[DFT (PBEsol)] orthorhombic HgSe (mercury selenide) (Pmmn), (100) slab, 4.3 Å thin film: conduction band minimum below the vacuum level = 4.22 eV
[TM] monoclinic LuSeO3F (P2_1/m), (100) slab, 8.5 Å thin film: conduction band minimum below the vacuum level = 3.10 eV
[HISS] monoclinic V2HfO6 (C2/m), (110) slab, 9.7 Å thin film: conduction band minimum below the vacuum level = 3.61 eV
[HISS] orthorhombic TlK2PO4 (Imm2), (100) slab, 11.3 Å thin film: conduction band minimum below the vacuum level = 1.00 eV
[SCAN+rVV10] orthorhombic HgMg2S3 (Fdd2), (010) slab, 12.1 Å thin film: conduction band minimum below the vacuum level = 4.12 eV
[DFT (PBEsol)] MgSn2Sb2 (Cmc21), (100) surface, 4.7 Å film: conduction band minimum below the vacuum level = 4.02 eV
[r2SCAN meta-GGA] tetragonal EuLi2GeS4 (I-42m), (100) slab, 16.2 Å thin film: conduction band minimum below the vacuum level = 4.15 eV
[rVV10] triclinic ordered ReS0.5Se1.5 (P-1), free-standing 2D crystal, 2-layer: conduction band minimum below the vacuum level = 4.26 eV
[HISS] Lu2O3 (R-3c), (0001) surface, 7.4 Å film: conduction band minimum below the vacuum level = 1.04 eV; vs measured: Lu2O3 (Ia-3): electron affinity 2 eV
[HISS] rhombohedral ordered Cd0.25Zn0.75Te (R3m), (11-20) slab, 8.7 Å thin film: conduction band minimum below the vacuum level = 3.19 eV
[r2SCAN meta-GGA] orthorhombic TaTlSe3 (Pnma), (010) slab, 3.6 Å thin film: conduction band minimum below the vacuum level = 5.03 eV
[r2SCAN meta-GGA] wurtzite GaP (P63mc), (11-20) surface, 5.7 Å film: conduction band minimum below the vacuum level = 4.53 eV; vs measured: GaP (cubic, F-43m): electron affinity 4 eV